Calculated properties

crystal, system, functional, remark, result
metal–ligand bond cleavage on Rh(100) (Rh(cyclo[C(CH2)CHCHCHCH])(chd)* → Rh(chd)* + cyclo[C(CH2)CHCHCHCH]*), "chd: 1,3-cyclohexadiene", harmonic transition-state theory on rev-vdW-DF2, "this method missed its lab check on barriers; an adsorbate's ring lies on the surface, and has nearly left its metal", base-10 logarithm of the forward reaction rate constant in s⁻¹ at 200 °C 10.6; base-10 logarithm of the forward reaction rate constant in s⁻¹ at 300 °C 10.9; base-10 logarithm of the forward reaction rate constant in s⁻¹ at 400 °C 11.1
manganese at the coincidence-lattice interface of rhodium (111) with the nitrogen-terminated (111) face of TiN, "one solute atom per 1.00 nm², with TiN strained -0.4% and -0.4% to fit a 16:13 surface-cell match at 13.9° rotation", r2SCAN, "this method missed its lab check; an idealized interface, with no sites tried inside the TiN; the host has moments that may be an artifact", "solute-induced change in the work of separation per solute atom in the Rice-Wang model, solute on the Rh side after fracture (negative = embrittling) 0.36 eV; segregation-induced change in ideal work of fracture per unit area, solute ending up on the Rh fracture surface 0.06 J m-2"